Simulation summary

r2SCAN+U run on K2Tl2V2O7 [C2/m] finished: computed VBM–CBM gap = 3.51 eV
HSE06 run on TlBiPo2 [Fd-3m] finished: computed VBM–CBM gap = 0.38 eV
DD-RSH-CAM run on beryllium carbonate [P3121] finished: computed VBM–CBM gap = 11.11 eV
HSE06 run on Ac2MgS4 [Pnma] finished: computed VBM–CBM gap = 3.93 eV
r²SCAN run on Ca3GeO5 [P63mc] finished: computed VBM–CBM gap = 2.79 eV
r²SCAN run on VMnB2 [Amm2] finished: computed VBM–CBM gap = 0.00 eV
HSE06 run on TlMn3O6 [Cm] finished: computed VBM–CBM gap = 2.05 eV
r2SCAN+rVV10 run on CsCoP [P4/nmm] finished: computed VBM–CBM gap = 0.00 eV